DFT results

Au(111) + 27.5 F/nm² (adsorbed on the bare surface) (surface area of 0.87 nm² per cell) was studied in r²SCAN+rVV10 (remark: a rebuilt layer, which a real surface needn't reach), where its N_broken (back bonds, per cell) equals 52. Within HSE06 on r²SCAN geometries, an O atom (of a hydroxyl; neighbours Zn at 2.18 Å (which has 6 O), In at 2.20 Å (3 O), In at 2.28 Å (6 O); H at 1.001 Å; 1.0 Å from the defect) at interstitial H (charge -1; as a hydroxyl; nearest metals Zn at 2.2 Å, In at 2.4 Å, In at 2.6 Å, In at 2.8 Å and Ga at 3.3 Å) in a-InGaZnO (In:Ga:Zn = 2:3:1) (remark: such values missed their lab check; a learned potential made the glass; metals trap two of the electrons, and in HSE06 such forms are almost never as stable as charge +1) is found to have a ¹⁷O C_Q of -4.06 MHz and an asymmetry parameter of the nuclear quadrupole interaction of 0.82. Within LAK on r²SCAN geometries, an O atom (bonded to 4 Zn; 3.55 Å from the defect) at an O vacancy (charge 0; the missing O was bonded to 2 In and 2 Zn; nearest metals In at 1.7 Å, Zn at 1.9 Å, Zn at 2.1 Å, In at 2.9 Å and Zn at 3.2 Å) in amorphous In-Zn oxide (In:Zn = 1:5) (remark: such values missed their lab check; a learned potential made the glass; it may ionize in a larger cell) is found to have a ¹⁷O C_Q of -2.69 MHz. Within rev-vdW-DF2, interstitial O in the subsurface of Al-terminated NiAl(100) (7 O adatoms per cell (10.6 nm⁻²), the most weakly bound one moved to its preferred subsurface site no deeper than 2.15 Å while the rest remain adsorbed) (remark: the layer reconstructs the surface, and other reconstructions may be lower; a whole plane shifted sideways, so it may depend on the slab's size; metastable, as a structure with a displaced host atom lies lower) is found to have a maximum host displacement Δr_max due to all O atoms in the cell of 2.09 angstrom and an O-induced host strain energy (supercell total for all O atoms) of 4.71 eV.